interstitial H near the interface of SiO2 on Si0.75Ge0.25(001) strained to Si (3.9 Å into the Si0.75Ge0.25 from interface 2, bonded to 2 Si at charge +1, bonded to 1 Si at charge -1) was studied in TASK (remark: one site in one model; shallow levels aren't counted), where its stable charge state q at E_F = E_V (Si0.75Ge0.25) equals 1 e and its thermodynamically stable charge state at E_F = E_CBM in Si0.75Ge0.25 equals -1 e.